[r²SCAN] HfSbTi (P4/nmm): enthalpy of formation = -0.59 eV per atom
[DFT-LDA] N2SrZr (R-3m) (remark: doubtful: it includes the strain energy of another functional's geometry): enthalpy of formation = -1.73 eV per atom
[DFT-LDA] ScIn3GaN5 (R3m) (remark: doubtful: it includes the strain energy of another functional's geometry): enthalpy of formation = -0.62 eV per atom
[mBEEF] ScInAl2O6 (P-3m1): enthalpy of formation = -3.06 eV per atom
[r²SCAN] Au4Ga4LaSc2Y (C2/m): enthalpy of formation = -0.86 eV per atom
[DFT-LDA] CSn3 (R-3m): enthalpy of formation = 0.62 eV per atom
[rev-vdW-DF2] AuAg2Zn (I4/mmm) (remark: doubtful: it includes the strain energy of another functional's geometry): enthalpy of formation = -0.10 eV per atom
[GGA-PBEsol] Pb5S3Se2 (Immm): enthalpy of formation = -0.55 eV per atom